1. hexagonal GaN, beryllium interstitial defect complexed with boron replacing gallium, charge +2, atom: B with 3 N at 1.45 to 1.55 Å and 1 Be at 1.89 Å, part of the defect: HSE06 ΔSCF on r2SCAN geometries (remark: such values missed their lab check, which had only other elements) B 1s binding energy minus that of boron substituting for gallium in charge state 0 1.01 eV
2. 4H-CSi (P63mc), beryllium replacing silicon complexed with boron replacing silicon, 4H polytype, charge -1, on the Si site with 4 C at 1.89 to 1.90 Å, atom: B with 4 C at 1.61 to 1.96 Å, part of the defect: r2SCAN ΔSCF (remark: such values missed their lab check, which had only other elements) B 1s binding energy minus that of boron substituting for silicon in charge state -1 0.14 eV, B 1s initial-state CLS vs. B_Si (q = -1) 0.09 eV, final-state component of the B 1s CLS (vs. B_Si with q = -1) 0.05 eV
3. hexagonal BN, boron-on-nitrogen antisite defect complexed with a boron-on-nitrogen antisite defect, at the measured lattice, charge -2, atom: B with 4 B at 1.58 to 1.90 Å, part of the defect: r2SCAN ΔSCF (remark: such values missed their lab check, which had only other elements) ΔBE(B 1s) vs. defect-free bulk -7.01 eV, initial-state component of the boron 1s XPS chemical shift, referenced to the defect-free host -5.82 eV, final-state relaxation contribution to the B 1s BE shift from the perfect-lattice value -1.19 eV